When a Zn atom (bonded to 4 O at 1.97 to 2.02 Å) in amorphous In-Ga-Zn-O (In:Ga:Zn = 1:3:6) (pristine, quenched model 2) is calculated with HSE06 on r2SCAN geometries (remark: such values missed their lab check; a learned potential made the glass), the ⁶⁷Zn quadrupolar coupling constant C_Q is 17.3 MHz.
We ran DFT-PBEsol on Al substituting for Cu at the asymmetric 37° grain boundary (-4 -3 5)/(-1 0 1) in θ-CuAl2 (energetically preferred among the arrangements tried, N_antisite/A = 1.73 nm⁻²) (remark: not checked against measurements) and found that its mean E_seg per antisite atom (vs. substitutional site in bulk CuAl2, negative = bound) is -0.66 eV.
We ran ωB97M-V//ωB97X-D3(BJ) on the MoF5⁻ + NCO dissociation channel of gas-phase MoF5(NCO)⁻ (remark: not checked against measurements; far from the other functionals; a structure keeps a stray imaginary mode) and found that its energy of dissociation at 0 K is 3.28 eV.
When Ruddlesden-Popper Sr2TiO4 ((001) film clamped to the lattice of SrVO3, space group I4/mmm, the ideal Ruddlesden-Popper cell's axes a ≤ b, single domain at 0 K and fixed strain) is calculated with DFT-PBEsol (remark: the same calculation in r2SCAN+rVV10 missed its lab check), the effective out-of-plane k value over ±1 MV/cm is 22.2, the P_ind normal to the film (E = 1 MV/cm) is 1.88 μC cm⁻² and the energy stored per unit volume at a through-thickness field of 1 MV/cm is 0.94 J/cm³.